DFT results

HSE06 ΔSCF on r²SCAN geometries run on amorphous In-Ga-Zn oxide (In:Ga:Zn = 2:1:1), In atom (neighbours O at 2.09, 2.16, 2.17, 2.24 and 2.33 Å; H at 1.88 Å; nearest metal Ga at 3.07 Å; 1.88 Å from the defect) at interstitial H (charge -1; as H on metal; nearest metals In at 1.9 Å, In at 1.9 Å, In at 2.9 Å, Zn at 3.3 Å and Ga at 3.4 Å) (remark: not checked against measurements; a learned potential made the glass; usually not the lowest form at this charge; without the cell's charged background, about 0.2 eV higher per unit of positive charge) finished: In 3d XPS binding energy shift vs. the mean over In atoms in the defect-free film = -0.29 eV
r²SCAN ΔSCF run on a-InGaZnO4 (cooling rate 3 K/ps), In atom (with a share of the trapped electrons; neighbours O at 2.09, 2.18, 2.24 and 2.26 Å; nearest metal Zn at 2.82 Å; 4.88 Å from the defect) at interstitial H (charge -1; as a hydroxyl; nearest metals Ga at 2.4 Å, Ga at 2.5 Å, Zn at 2.5 Å, Ga at 2.8 Å and In at 2.8 Å) (remark: not checked against measurements; a learned potential made the glass; the structure isn't a minimum in HSE06; metals trap two of the electrons, and in HSE06 such forms are almost never as stable as charge +1; includes a lasting rearrangement of the glass; without the cell's charged background, about 0.2 eV higher per unit of positive charge) finished: In 3d XPS binding energy shift vs. the mean over In atoms in the defect-free film = -0.07 eV